According to HSE, Sc replacing Ba (10-fold site) in barium iridate (BaIrO3) [C2/c] (1 out of 6) (remark: doubtful: the cell isn't fully relaxed) has a substitution energy of -1.08 eV.
According to vdW-DF3-opt2, Zn substituting for In (site 2 of 3) in InGaN2 [Pm] (1 in 6) has a substitution energy of 0.99 eV.
According to PET-OMat-S (machine-learned potential), Cl replacing Se (site 1 of 5) in ordered W0.75Mo0.25S0.75Se1.25 [P3m1] (1 out of 15) (remark: doubtful: it includes the strain energy of another functional's geometry) has a substitution energy of 0.46 eV.
At the GGA-PBEsol level, Lu replacing Pt (site 2 of 3) in tetragonal Pt3Al [P4/mbm] (1 out of 24) shows a substitution energy of -1.59 eV.
According to GGA-PBEsol, Br replacing Se (site 2 of 3) in barium triselenide (BaSe3) [P2_12_12] (1 out of 24) (remark: doubtful) has a substitution energy of -0.62 eV.
At the PET-OMat-S (machine-learned potential) level, Ba replacing Sr in Ca1 O3 Sr2 [P-3m1] (1 out of 8) shows a substitution energy of 0.94 eV.
At the HSE level, Si replacing Al (next to 6 Al, 2 Cu, 2 Ti and 2 W) in Al8 Cu1 Ti2 W1 [Amm2] (1 out of 24) (remark: doubtful: it includes the strain energy of another functional's geometry) shows a substitution energy of 0.34 eV.
At the r²SCAN level, Sb replacing Mg in Cs3 H5 Mg1 [I4/mcm] (1 out of 4) (remark: doubtful: it includes the strain energy of another functional's geometry) shows a substitution energy of 2.62 eV.
According to MACE-MPA-0 (machine-learned potential), Mo substituting for Ta in Ta2Ni3Zn [P63/mmc] (1 in 12) has a substitution energy of 0.04 eV.
At the SevenNet-l3i5+D3(BJ) (machine-learned potential) level, Rb substituting for Cs in Cs2ThCl6 [Fm-3m] (1 in 8) shows a substitution energy of 0.24 eV.
At the GGA-PBEsol level, Mg replacing Zr in c-zirconium(IV) nitride [I-43d] (1 out of 12) (remark: doubtful) shows a substitution energy of 4.40 eV.
At the r2SCAN+D3(BJ) level, Sb replacing Se (2-fold site) in Pt1 Se4 Te1 [C2/m] (1 out of 24) (remark: doubtful: it includes the strain energy of another functional's geometry) shows a substitution energy of -0.19 eV.
According to r2SCAN+SOC, Zn replacing Ga (4-fold site) in ordered CaIr2Ga1.5Al0.5 [P-4m2] (1 out of 12) (remark: doubtful: it includes the strain energy of another functional's geometry) has a substitution energy of 0.73 eV.
At the WC level, Pd replacing Rh in Mg3 Rh4 Ti1 [P4/mmm] (1 out of 16) (remark: doubtful: it includes the strain energy of another functional's geometry) shows a substitution energy of -0.38 eV.
According to SevenNet-0 (machine-learned potential), Cl replacing O in Hf1 O1 Zr3 [R-3m] (1 out of 7) has a substitution energy of 4.30 eV.
At the r²SCAN level, Cl replacing F in lanthanum fluorosulfide (LaSF) [P-6m2] (1 out of 18) shows a substitution energy of 4.02 eV.
According to r2SCAN+SOC, Ag substituting for Pt in PtNi2Cu5 [Pbam] (1 in 4) (remark: doubtful: it includes the strain energy of another functional's geometry) has a substitution energy of 0.97 eV.
At the r²SCAN level, Sn substituting for Sb (site 3 of 3) in In2Al4As3Sb3 [P3m1] (1 in 12) shows a substitution energy of 0.73 eV.
At the r²SCAN level, Cs replacing Ba in Ba1 Bi3 Pt1 [P1] (1 out of 6) shows a substitution energy of 1.70 eV.
According to rVV10, In replacing Au in Au1 Ca2 Pd3 Si4 [P-4m2] (1 out of 4) (remark: doubtful: it includes the strain energy of another functional's geometry) has a substitution energy of 0.95 eV.
According to GGA-PBEsol, Co replacing Ni in L10 NiCu (1 out of 16) has a substitution energy of 0.41 eV.
At the LDA level, Pb replacing Te in hexagonal gallium telluride [P6_3/mmc] (1 out of 16) (remark: doubtful: it includes the strain energy of another functional's geometry) shows a substitution energy of 1.94 eV.
According to GGA-PBEsol, Ag replacing Pd (site 2 of 2) in Ca2 Pd1 [P31m] (1 out of 9) has a substitution energy of 0.74 eV.
At the LDA level, Sc replacing Cu in Ba2 Cu1 O3 [Immm] (1 out of 5) (remark: doubtful: it includes the strain energy of another functional's geometry) shows a substitution energy of -4.44 eV.
At the LDA level, Fe substituting for Ni in Zr2NiGe2 [C2/m] (1 in 6) (remark: doubtful: it includes the strain energy of another functional's geometry) shows a substitution energy of 0.62 eV.
At the GGA-PBEsol level, Pb substituting for Ga in SrAg3Ga2 [P6/mmm] (1 in 12) shows a substitution energy of 0.71 eV.
At the SevenNet-0 (machine-learned potential) level, Pt substituting for Si in Fe3Si [Fm-3m] (1 in 8) shows a substitution energy of 1.33 eV.
According to WC, In substituting for Ca (site 3 of 3) in Ca5ZnO6 [C2/m] (1 in 20) (remark: doubtful: it includes the strain energy of another functional's geometry) has a substitution energy of 4.85 eV.
At the rMS-RPBEl level, Te replacing Se in Se2 Y3 [P-3m1] (1 out of 14) (remark: doubtful: it includes the strain energy of another functional's geometry) shows a substitution energy of 1.01 eV.
According to r²SCAN, Sn substituting for Si in Ti5GeSi2 [Fmmm] (1 in 8) has a substitution energy of 1.93 eV.
At the r2SCAN+SOC level, Sn substituting for Ge in La3Al4Ge2 [C2/m] (1 in 6) shows a substitution energy of 0.34 eV.
At the HSE level, Al substituting for In (12-fold site) in LaAuIn5 [P4/mmm] (1 in 20) (remark: doubtful: it includes the strain energy of another functional's geometry) shows a substitution energy of 0.36 eV.